Calculated properties

Calculations on the reaction Rh(C2H4)2(Cp)* → Rh(C2H4)2* + (Cp)* on Rh(211) precovered with 7.9 O per nm² (periodic surface cell of 1.78 square nanometres) with RPBE//rev-vdW-DF2 (remark: the layer rearranges into a higher form than its reference, and a lower one may exist; only an estimate, as no saddle converged) yield an energy of the transition state relative to the gas-phase reactant of 2.12 eV.

Calculations on the reaction MoOCl3* → MoOCl2* + Cl* on Mo(110) precovered with 8.0 Cl per nm² (1.12 nm² cell) with r²SCAN+rVV10//rev-vdW-DF2 (remark: the same calculation in rev-vdW-DF2 missed its lab check on clean surfaces' barriers; the barrier may be too high, as the path starts above the reactants' lowest state) yield an energy of the transition state relative to the gas-phase reactant of -0.16 eV and an energy of the transition state less that on the clean surface, both relative to the gas of 5.41 eV.

With RPBE//rev-vdW-DF2, we obtain for the reaction Ru(cymene)(chd)* → Ru(cymene)* + chd* on Ru(10-15) precovered with 0.6 cymene per nm² (1.69 nm² cell, chd: 1,3-cyclohexadiene, cymene: p-cymene) (remark: the barrier may be far too high, as the path may not begin at the reactant's lowest pose; the layer rearranges into a higher form than its reference, and a lower one may exist; close to its periodic image, so may depend on the cell's size; the search may have missed a lower arrangement of the layer) an energy of the transition state relative to the gas-phase reactant of 0.13 eV and an energy of the transition state less that on the clean surface, both relative to the gas of 1.96 eV.

Calculations on the reaction Ir(MeCp)(chd)* → Ir(cyclo[CH2CHCHCHCHCH])(MeCp)* + H* on Ir(211) precovered with 7.7 CO per nm² (1.82 nm² cell, chd: 1,3-cyclohexadiene) with rev-vdW-DF2 (remark: this method missed its lab check on clean surfaces' barriers; any barrier to entering the layer is left out) yield an energy of the transition state relative to the gas-phase reactant of -1.71 eV.